Computed values

Within LAK on r2SCAN geometries, an O atom (bonded to 2 In and 2 Zn at 1.91 to 2.24 Å) in amorphous indium gallium zinc oxide with an atomic ratio of In:Ga:Zn = 2:1:2 (no defects, quench #2) (remark: such values missed their lab check; a learned potential made the glass) is found to have a ¹⁷O C_Q of -2.45 MHz.

An O atom (of a hydroxyl; neighbours Ga at 2.05 Å (which has 5 O), Ga at 2.20 Å (4 O), In at 2.40 Å (7 O); H at 0.984 Å; 0.98 Å from the defect) at interstitial H (charge -1; as a hydroxyl; nearest metals Ga at 2.5 Å, Ga at 2.6 Å, Ga at 2.6 Å, Ga at 2.6 Å and In at 2.6 Å) in amorphous indium gallium zinc oxide with an atomic ratio of In:Ga:Zn = 1:2:1 was studied in HSE06 on r2SCAN geometries (remark: such values missed their lab check; a learned potential made the glass; metals trap two of the electrons, and in HSE06 such forms are almost never as stable as charge +1; the sign means little, as η is near 1), where its ¹⁷O C_Q equals 4.78 MHz and its asymmetry parameter η of the electric field gradient tensor equals 0.89.